We ran r²SCAN+rVV10 on V4O5F7 (P1, triclinic) and found that its bulk modulus B is 40 GPa. We ran DFT-r2SCAN on the (001) surface plane of Ti3ZnO (Cmcm, orthorhombic) and found that its E_surf is 2.03 J m-2. We ran r²SCAN+rVV10 on Ba3SnP3 (P21/c) and found that its G is 23 GPa and its Young's modulus E is 58 GPa. When the (011) surface plane of Sc3Cu4Si4 (Immm, orthorhombic) is calculated with DFT-r2SCAN, the E_surf is 1.76 J m-2. We ran DFT-r2SCAN on Ni5Cu2Sb (I4/mmm, tetragonal) and found that its net spin moment is 0.00 μB/atom. We ran DFT-r2SCAN on SnSi31O64 (C2, monoclinic) and found that its mass density is 2.40 g/cc, its energy relative to competing phases is 24 meV/atom and its crystal binding energy relative to isolated atoms is 6.40 eV atom⁻¹. When Fe2Co13 (C2/m) is calculated with DFT-r2SCAN, the volume per atom is 11.1 Å³ per atom. When the C interstitial in Zr3TiO8 (I-42m, tetragonal) is calculated with r²SCAN, against HSE06's band edges, the defect donor level below the conduction band edge is 1.68 eV and the depth of the deepest CTL from the closest band edge is 2.14 eV. We ran DFT-r2SCAN on Mn4Al3 (C2/m, monoclinic) and found that its Fermi velocity (RMS average) is 2.56 10⁵ m/s, its Drude plasma frequency for E ∥ a is 2.44 eV, its unscreened plasma frequency along b is 3.72 eV and its c-axis plasma frequency is 2.90 eV. When KBaIr (P4/nmm, tetragonal) is calculated with DFT-r2SCAN (remark: the magnetic order is undecided), the largest atomic magnetic moment is 0.50 μ_B, the J_s is 0.05 T, the Fermi-level spin polarization magnitude is 73 % and the E(lowest non-FM order) − E(FM) is 0.0 meV per magnetic atom. We ran DFT-r2SCAN on the (110) surface of Pt5In2 (Cccm) and found that its work function is 4.83 eV. We ran evGW0 from r²SCAN on AgCd2InS4 (Pmn2_1, orthorhombic) and found that its minimum direct band gap (evGW0) is 2.14 eV. When Al4GeO8 (C2/m, monoclinic) is calculated with a fit to the RPA's screening (on r²SCAN's bands), the range-separation parameter is 1.46 Å⁻¹. We ran DFT-r2SCAN on ZrRhZn (Cmcm, orthorhombic) and found that its net spin moment is 0.00 μB/atom. We ran DFT-r2SCAN on the (001) surface of BaCaSi (Pnma) and found that its E_surf is 0.62 J m-2. We ran DFT-r2SCAN on platinum monoboride (PtB) (R-3m, rhombohedral) and found that its G is 65 GPa and its Young's modulus E is 177 GPa. When SrPt5 (P6/mmm, hexagonal) is calculated with DFT-r2SCAN, the ΔE_f is -0.60 eV atom⁻¹. We ran DFT-r2SCAN on the (100) surface plane of Cs16Hg7SnI8Br24 (Cm, monoclinic) and found that its E_surf is 0.09 J m-2. When the (201) surface plane of Hf2NbSi2 (P4/mbm, tetragonal) is calculated with DFT-r2SCAN, the E_surf is 2.26 J m-2. When CsTlO (C2/m, monoclinic) is calculated with DFT-HSE06, the calculated minimum vertical gap between the valence and conduction bands is 2.58 eV and the calculated band-gap energy (incl. SOC) is 2.17 eV. We ran DFT-HSE06 on Sr6ZrO8 (Fm-3m, cubic) and found that its calculated minimum vertical gap between the valence and conduction bands is 5.32 eV, its calculated band-gap energy (incl. SOC) is 5.30 eV, its mass density is 4.76 g/cc and its energy relative to competing phases is 7 meV/atom. When the (221) surface plane of Cu2CdGeSe3S (Cm, monoclinic) is calculated with HSE06, as a correction to r²SCAN, the IP_HSE06 is 5.76 eV and the electron affinity (EA) from the HSE06 hybrid functional is 4.68 eV. We ran r²SCAN+rVV10 on AgPbBiTe3 (P3m1, trigonal) and found that its net spin moment is 0.00 μB/atom. We ran r²SCAN, against HSE06's band edges on a Mn-for-Ge substitution in scheelite hafnium germanate and found that its defect donor level below the conduction band edge is 4.64 eV, its energy of the defect's acceptor level (E_VBM = 0) is 2.78 eV, its depth of the deepest CTL from the closest band edge is 2.78 eV, its defect emission peak energy is 2.17 eV and its classical capture barrier is 0.94 eV.